Simulation summary

amorphous In-Ga-Zn oxide (In:Ga:Zn = 1:3:2), O atom (bonded to 2 Ga and 1 Zn; 3.39 Å from the defect) at interstitial H (charge -1; as H on metal; nearest metals Zn at 1.8 Å, In at 1.8 Å, Ga at 2.6 Å, Zn at 2.9 Å and Zn at 3.0 Å) / r²SCAN (remark: such values missed their lab check; a learned potential made the glass; usually not the lowest form at this charge) / electric quadrupole coupling constant C_Q of the O-17 nucleus: 5.41 MHz / quadrupole asymmetry parameter η: 0.61
amorphous form of InGaZnO4, O atom (bonded to 2 In and 1 Ga; 3.02 Å from the defect) at interstitial H (charge -1; as a hydroxyl; nearest metals Ga at 2.4 Å, In at 2.6 Å, Ga at 2.7 Å, Zn at 2.8 Å and In at 3.3 Å) / HSE06 on r2SCAN geometries (remark: such values missed their lab check; a learned potential made the glass; it may ionize in a larger cell; metals trap two of the electrons, and in HSE06 such forms are almost never as stable as charge +1) / electric quadrupole coupling constant C_Q of the O-17 nucleus: 6.29 MHz
amorphous multicomponent oxide with In, Ga and Zn cations in a mole ratio of 3:1:2, O atom (bonded to 2 In and 2 Zn at 1.94 to 2.17 Å), quenched sample no. 2, free of defects / LAK on r2SCAN geometries (remark: such values missed their lab check; a learned potential made the glass) / electric quadrupole coupling constant C_Q of the O-17 nucleus: 3.68 MHz
amorphous multicomponent oxide with In, Ga and Zn cations in a mole ratio of 2:2:1, O atom (bonded to 3 In; 2.97 Å from the defect) at interstitial H (charge -1; as a hydroxyl; nearest metals Zn at 2.5 Å, In at 2.7 Å, In at 2.8 Å, Ga at 2.9 Å and Zn at 2.9 Å) / LAK on r2SCAN geometries (remark: such values missed their lab check; a learned potential made the glass; it may ionize in a larger cell; metals trap two of the electrons, and in HSE06 such forms are almost never as stable as charge +1; includes a lasting rearrangement of the glass) / electric quadrupole coupling constant C_Q of the O-17 nucleus: 5.53 MHz
amorphous multicomponent oxide with In, Ga and Zn cations in a mole ratio of 2:1:1, O atom (bonded to 1 In, 1 Ga and 2 Zn at 1.92 to 2.26 Å), quenched sample no. 3, free of defects / r²SCAN (remark: such values missed their lab check; a learned potential made the glass) / electric quadrupole coupling constant C_Q of the O-17 nucleus: 3.04 MHz / quadrupole asymmetry parameter η: 0.41
amorphous In-Ga-Zn oxide (In:Ga:Zn = 1:1:2), O atom (bonded to 2 In and 2 Zn; 3.99 Å from the defect) at interstitial H (charge +1; as a hydroxyl; nearest metals Ga at 2.4 Å, Zn at 2.5 Å, Ga at 3.2 Å, In at 3.3 Å and In at 3.6 Å) / r²SCAN (remark: such values missed their lab check; a learned potential made the glass) / electric quadrupole coupling constant C_Q of the O-17 nucleus: 2.22 MHz / quadrupole asymmetry parameter η: 0.67
amorphous multicomponent oxide with In, Ga and Zn cations in a mole ratio of 2:1:2, O atom (bonded to 1 In, 2 Ga and 1 Zn; 3.36 Å from the defect) at interstitial H (charge -1; as a hydroxyl; nearest metals Zn at 2.5 Å, In at 2.7 Å, Ga at 2.7 Å, Ga at 2.9 Å and Ga at 3.0 Å) / HSE06 on r2SCAN geometries (remark: such values missed their lab check; a learned potential made the glass; it may ionize in a larger cell; metals trap two of the electrons, and in HSE06 such forms are almost never as stable as charge +1; includes a lasting rearrangement of the glass) / electric quadrupole coupling constant C_Q of the O-17 nucleus: 5.34 MHz
non-crystalline Ga-Zn oxide of metal composition Ga:Zn = 1:5, O atom (bonded to 4 Zn; 3.67 Å from the defect) at an O vacancy (charge +2; the missing O was bonded to 1 Ga and 2 Zn; nearest metals Zn at 2.3 Å, Zn at 2.6 Å, Zn at 2.7 Å, Zn at 2.7 Å and Ga at 3.1 Å) / HSE06 on r2SCAN geometries (remark: such values missed their lab check; a learned potential made the glass; includes a lasting rearrangement of the glass) / electric quadrupole coupling constant C_Q of the O-17 nucleus: 2.26 MHz
amorphous In-Zn oxide (In:Zn = 1:3), O atom (neighbours Zn at 1.97 Å (which has 4 O), Zn at 1.98 Å (4 O), In at 2.09 Å (5 O), Zn at 2.37 Å (4 O); 2.52 Å from the defect) at an O vacancy holding one H (charge +1; as H on metal; the missing O was bonded to 1 In and 3 Zn; nearest metals Zn at 1.9 Å, Zn at 2.0 Å, In at 2.3 Å, Zn at 2.4 Å and Zn at 3.1 Å) / HSE06 on r2SCAN geometries (remark: such values missed their lab check; a learned potential made the glass) / electric quadrupole coupling constant C_Q of the O-17 nucleus: 4.00 MHz / quadrupole asymmetry parameter η: 0.71